Simulation summary

Calculations on CsBiCuTe3 (space group P21/m) with r2SCAN+rVV10 yield an average net Bader charge per Cs atom of 0.77 e, an average net Bader charge per Bi atom of 0.85 e, an average net Bader charge per Cu atom of 0.24 e and an average net Bader charge per Te atom of -0.62 e.

With DFT (r2SCAN), we obtain for NbPd2Zn (space group P4/mmm, tetragonal) a CIE L* of 80, a CIELAB a* (+ red, − green) of -1, a CIELAB b* of 9 and a C* of 9.

With DFT (r2SCAN), we obtain for Ca3Ni4Al2 (space group C2/m, monoclinic) an interband contribution to ε2 at 0.5 eV of 71, an interband contribution to ε2 at 0.75 eV of 37, an interband contribution to ε2 at 1 eV of 19, an interband contribution to ε2 at 1.25 eV of 15, an interband contribution to ε2 at 1.5 eV of 16 and an interband contribution to ε2 at 2 eV of 13.

Calculations on Ba3Pd4In4 (space group I-43m, cubic) with DFT (r2SCAN) yield an interband contribution to ε2 at 3 eV of 7.5 and an interband contribution to ε2 at 5 eV of 3.7.